Computed values

HSE06 hybrid DFT gives TiMoO4F2 (P21/m) a theoretical band gap of 3.9 eV.

r2SCAN meta-GGA gives the (010) CaC₂ surface (C2/m) an E_surf of 0.6 J m⁻².